crystal & space group & system & functional & remark & result \\
\hline
KFeMo2O8 & P-3m1 & (10-10) surface, 4.9 Å film & PBEsol+DMFT & - & maximum PM-phase persistent d-shell moment 3.322 μ_B; max. instantaneous d moment 3.515 μ_B \\
Co₄B₆O₁₃ & I4̄3m & Fe-on-Co substitution, 1/8 substitution & PBEsol+DMFT & not the ground state & maximum PM-phase persistent d-shell moment 3.841 μ_B; max. instantaneous d moment 3.861 μ_B \\
V₃Al & Pm3̄n & Ru-on-Al substitution, 1/8 substitution & PBEsol+DMFT & - & maximum PM-phase persistent d-shell moment 0.413 μ_B; max. instantaneous d moment 1.935 μ_B \\
Ba3Nb4O12 & Im-3m & - & PBEsol+DMFT & - & maximum PM-phase persistent d-shell moment 0.111 μ_B; max. instantaneous d moment 1.420 μ_B \\
Fe₂Si & P3̄m1 & Pt-on-Si substitution, 1/12 substitution & PBEsol+DMFT & - & maximum PM-phase persistent d-shell moment 2.302 μ_B; max. instantaneous d moment 2.579 μ_B \\
Co2Ni3 & I4/mmm & (110) surface, 5.2 Å film & PBEsol+DMFT & - & maximum PM-phase persistent d-shell moment 1.703 μ_B; max. instantaneous d moment 1.895 μ_B \\
Ti₂Al₃ & Fmmm & - & PBEsol+DMFT & - & maximum PM-phase persistent d-shell moment 0.207 μ_B; max. instantaneous d moment 1.644 μ_B; quasiparticle mass enhancement 1.194 \\
TiTaWAl(110) surface & P4mm & 4.6 Å slab & PBEsol+DMFT & - & maximum PM-phase persistent d-shell moment 0.181 μ_B; max. instantaneous d moment 1.608 μ_B; quasiparticle mass enhancement 1.061 \\
CrIr₂Rh & I4̄m2 & neutral Ir monovacancy (site 1 of 2), calculated in a cell of 32 atoms & PBEsol+DMFT & - & maximum PM-phase persistent d-shell moment 1.940 μ_B; max. instantaneous d moment 2.755 μ_B \\
MoSi2O6 & C2/c & neutral Si-on-Mo antisite, 36-atom cell & PBEsol+DMFT & - & maximum PM-phase persistent d-shell moment 0.714 μ_B; max. instantaneous d moment 1.662 μ_B \\
K₂FeO₆I & Fm3̄m & neutral O monovacancy, calculated in a cell of 40 atoms & PBEsol+DMFT & not the ground state & maximum PM-phase persistent d-shell moment 4.673 μ_B; max. instantaneous d moment 4.706 μ_B \\
Ti₂Ru₄Ni₂Al₃Si & I4mm & - & PBEsol+DMFT & - & maximum PM-phase persistent d-shell moment 0.067 μ_B; max. instantaneous d moment 1.559 μ_B; quasiparticle mass enhancement 1.137 \\